Formula  Space group  Functional  Magnetic moment per Ce site, Nd and Pm 4f moments excluded [Bohr magnetons]
CeNd2PmN4  P2/m, monoclinic  DFT (r2SCAN)  0.41